reaction Mo(N(CH3)2)4* → Mo(N(CH3)2)3* + N(CH3)2* on Si-terminated tetragonal MoSi2(112) precovered with 4.8 H per nm², simulation cell of 1.65 nm² in the surface plane by harmonic transition-state theory on optB88-vdW//rev-vdW-DF2 (remark: the same calculation in rev-vdW-DF2 missed its lab check on clean surfaces' barriers; the saddle has no imaginary mode on a rigid slab; the surface itself rearranges; may be too fast, as any rise to the separated fragments isn't counted) → lg(k_fwd/s⁻¹) at 200 °C 9.5, lg(k_fwd/s⁻¹) at 300 °C 10.2, lg(k_fwd/s⁻¹) at 400 °C 10.7